Calculated properties

Within DFT-PBEsol, ScRh₄Al₃ (#166) (in the unit cell of ScRh₄Ga₃) is found to have a density of electronic states g(E) within roughly 0.2 eV on either side of the Fermi level of 0.268 states/eV per atom, an isotropic shear modulus μ (Hill approximation) of 94.65 GPa, a Hill-averaged Young's modulus of 243.1 GPa, an elastic stiffness coefficient c11 of 313.2 GPa, an elastic stiffness coefficient c12 of 122.9 GPa and an elastic stiffness coefficient c13 of 122.1 GPa.
Within WC, Ca₂TaO₃ (#71) (external pressure of 16 GPa) is found to have a density of electronic states g(E) within roughly 0.2 eV on either side of the Fermi level of 0.345 states/eV per atom.
Within r2SCAN-L, Hf₄CrFe₃ (#123) is found to have a density of electronic states g(E) within roughly 0.2 eV on either side of the Fermi level of 0.553 states/eV per atom, a spin polarisation in the vicinity of the Fermi level of -59.09 % and a maximum atom-resolved spin moment of 1.675 μB.
Within BLYP, Co5Fe (Cmmm) (on the lattice of Cu5Fe) is found to have a density of electronic states g(E) within roughly 0.2 eV on either side of the Fermi level of 1.049 states/eV per atom, a spin polarisation in the vicinity of the Fermi level of -72.11 % and a maximum atom-resolved spin moment of 2.670 μB.
RhNi₆Au (#123) was studied in DFT (LDA), where its density of electronic states g(E) within roughly 0.2 eV on either side of the Fermi level equals 1.567 states/eV per atom, its spin polarisation in the vicinity of the Fermi level equals -50.00 % and its maximum atom-resolved spin moment equals 0.722 μB.
Within DFT-PBEsol, Mg₇Sn (#187) (remark: doubtful) is found to have a density of electronic states g(E) within roughly 0.2 eV on either side of the Fermi level of 0.459 states/eV per atom.
Pt₄MgGa₅ (#8) (under uniaxial strain of +2% in the [001] direction) was studied in HSEsol, where its density of electronic states g(E) within roughly 0.2 eV on either side of the Fermi level equals 0.214 states/eV per atom, its ΔE vs. the undeformed cell equals 2.903 meV per atom and its uniaxial stress (tension positive) equals 2.759 GPa.
HfZr2STe5 (Cm) (-1% biaxial strain in the (001) plane) was studied in DFT (LDA), where its density of electronic states g(E) within roughly 0.2 eV on either side of the Fermi level equals 0.245 states/eV per atom.
Sb3Se4 (R-3m) (-1.2% uniaxial strain along [11-20]) was studied in r2SCAN+D3(BJ), where its density of electronic states g(E) within roughly 0.2 eV on either side of the Fermi level equals 0.377 states/eV per atom, its ΔE vs. the undeformed cell equals -0.579 meV per atom and its uniaxial stress (tension positive) equals 0.693 GPa.
MnPtCoAl (#216) was studied in DFT-PBEsol, where its density of electronic states g(E) within roughly 0.2 eV on either side of the Fermi level equals 0.229 states/eV per atom, its mean Fermi speed equals 7.070 10⁵ m/s, its spin polarisation in the vicinity of the Fermi level equals 84.82 %, its isotropic shear modulus μ (Hill approximation) equals 83.71 GPa, its Hill-averaged Young's modulus equals 220.9 GPa and its elastic stiffness coefficient c11 equals 264.6 GPa.
Within DFT-r2SCAN, AuAlO2 (I-42d) (on the lattice of AgAlO2) is found to have a density of electronic states g(E) within roughly 0.2 eV on either side of the Fermi level of 0.394 states/eV per atom.
Y₂CuZn₄Ga₃ (#115) ((100)-plane biaxial strain: +2%) was studied in MGGAC, where its density of electronic states g(E) within roughly 0.2 eV on either side of the Fermi level equals 0.346 states/eV per atom.